Computed values

Crystal & Space group & Method & Result \\
\hline
Rb$_{2}$TcCl$_{6}$ & I4/mmm, no. 139 & r²SCAN+rVV10 & hull distance 0.0 meV per atom; cohesive energy 3.55 eV per atom; mass density 3.34 g cm⁻³ \\
Cs$_{6}$Fe$_{3}$Br$_{14}$ & P1, no. 1 & r²SCAN+U+rVV10 shifted to the HSE06 gap & calculated onset–gap separation (E$_{onset}$ − E$_{gap}$) 0.95 eV; energy at which direct absorption first reaches 10 per micrometre 2.98 eV; coefficient of direct absorption for 589 nm light 0.81 per μm; limiting efficiency of a 0.5-micrometre-thick solar cell based on the direct absorption spectrum 10.0 % \\
RbCr(SeO$_{4}$)$_{2}$ & P$\bar{3}$, no. 147 & DFT-r2SCAN & Curie–Weiss θ -3.2 K \\
antiperovskite Ca$_{3}$PN & Pnma, no. 62 & DFT-r2SCAN & n(P 3p) per atom summed over filled states 4.9; phosphorus 3p band centre (filled states only, valence band top at zero) -1.55 eV; n(N 2p) per atom summed over filled states 4.9; nitrogen 2p band centre (filled states only, valence band top at zero) -1.12 eV \\
Sr$_{4}$Ti$_{3}$VO$_{12}$ & I4/mmm, no. 139 & r²SCAN+U & hull distance 5 meV per atom; mass density 5.17 g cm⁻³ \\
MnCrF5 & C2/c & GW (G₀W₀@r²SCAN) & calculated direct gap E$_{g}$^dir 4.53 eV; calculated band gap including spin-orbit coupling 4.49 eV; VBM splitting between the two spin channels 3.78 eV; energy separation between the spin-up and spin-down conduction band minima 1.58 eV; quasiparticle renormalization factor Z at the VBM 0.71; quasiparticle residue at the bottom of the conduction band 0.71 \\
Cs$_{2}$Ba$_{3}$I$_{8}$ & C2/m, no. 12 & r²SCAN+rVV10 & n(Cs 5p) per atom summed over filled states 6.0; cesium 5p band centre (filled states only, valence band top at zero) -6.88 eV; n(Ba 5p) per atom summed over filled states 6.0; barium 5p band centre (filled states only, valence band top at zero) -11.81 eV; n(I 5p) per atom summed over filled states 5.8; iodine 5p band centre (filled states only, valence band top at zero) -0.65 eV \\
Zn$_{8}$Ga$_{2}$Al & C2/m, no. 12 & DFT-r2SCAN & bare Drude plasma energy 8.10 eV; lowest bare plasma energy over all polarisations 6.65 eV; energy of the lowest plasmon mode 13.18 eV; quasi-static Q$_{LSPR}$ (−ε$_{1}$/ε$_{2}$) at 633 nm 0.76; solar absorptance of an opaque sample 20 %; daylight transmittance of a 10 nm film 10 % \\
Ti2Ru5GaB2 & P4/mbm & DFT-r2SCAN & bare Drude plasma energy 3.64 eV; lowest bare plasma energy over all polarisations 2.59 eV; energy of the lowest plasmon mode 22.99 eV; solar absorptance of an opaque sample 45 %; daylight transmittance of a 10 nm film 17 %; spectral extent of optical hyperbolicity 0.00 eV \\
Cs$_{3}$LiPu$_{2}$Cl$_{9}$ & P$\bar{3}$m1, no. 164 & r²SCAN+rVV10 & minimum Li–Cl interatomic distance 2.55 Å; minimum Pu–Cl interatomic distance 2.71 Å; minimum Cs–Cl interatomic distance 3.75 Å \\
Zr$_{2}$PtAuAl$_{2}$ & P$\bar{6}$m2, no. 187 & DFT-r2SCAN & elastic constant C$_{11}$ 271 GPa; elastic constant C$_{12}$ 108 GPa; elastic constant C$_{13}$ 108 GPa; elastic constant C$_{33}$ 161 GPa; elastic constant C$_{44}$ 65.4 GPa \\
La$_{2}$CoAgN & P4/mmm, no. 123 & DFT-r2SCAN & R(450 nm) 46 %; R(550 nm) 52 %; R(633 nm) 49 %; R(650 nm) 49 % \\